Computed values

compound  symmetry  functional  result
BaP2  P21/c  r²SCAN+rVV10  electron occupation of the 5p subshell per barium atom 6.0; VBM-referenced center of mass of the occupied Ba 5p partial DOS -13.49 eV; electron occupation of the 3p subshell per phosphorus atom 4.0; VBM-referenced center of mass of the occupied P 3p partial DOS -3.23 eV
Zn8Au5Cu  I-4  r²SCAN  free-carrier plasma energy without interband screening 5.76 eV; smallest principal value of unscreened ħω_p 5.55 eV; lowest plasmon energy ħω_pl 12.07 eV; quasi-static Q_LSPR (−ε_1/ε_2) at 633 nm 1.1; solar absorptivity of the opaque material 20 %; visible light transmission (VLT) through a 10 nm film 19 %
Ti6Ru5Ga  Immm  r²SCAN  real part ε_1 of the complex permittivity for 633 nm light 15; ε_2 at 633 nm 29
Sr2Pd3AgAl4  P-4m2  r²SCAN  main component V_zz of the EFG tensor at Sr 1.69 ×10²¹ V/m²; (V_xx − V_yy)/V_zz at the Sr site 0.14; Sr quadrupolar coupling constant C_Q (absolute value) 12.5 MHz; highest ν_NQR(Sr) 2.07 MHz; main component V_zz of the EFG tensor at Ag 8.92 ×10²¹ V/m²; (V_xx − V_yy)/V_zz at the Ag site 0.00